With DFT (PBEsol), we obtain for vanadium at the Ta position in anti-CdI2-type Ta2C (1 in every 18 substituted) a density of states within about 0.4 eV of the Fermi energy of 0.320 states/eV per atom. With r²SCAN+rVV10, we obtain for VSe (space group P63/mmc) (remark: not the ground state) a density of states within about 0.4 eV of the Fermi energy of 0.409 states/eV per atom, a degree of spin polarisation around EF of 26.22 % and a highest spin magnetic moment among all atomic sites of 2.313 Bohr magnetons.